Computed values

The recoil ejection of NH2 from the surface of amorphous Si2N2O with 1.7 NH2, 3.4 OH and 3.4 NH per nm² (T = 0 K, supercell area 1.18 nm², one trajectory following a 5.7 eV outward normal recoil of the whole NH2 species, with its N atom 0.66 Å deeper than the topmost atom and 1 N–Si bond to the surface) was studied in r²SCAN molecular dynamics (remark: a learned potential made the glass), where its magnetic moment summed over the atomic spheres of the NH2 at 6.81 fs equals 0.00 μB, its magnetic moment summed over the atomic spheres of the NH2 at 15.41 fs equals 0.00 μB, its magnetic moment summed over the atomic spheres of the NH2 at 28.91 fs equals 0.46 μB and its magnetic moment summed over the atomic spheres of the NH2 at 49.91 fs equals 0.57 μB.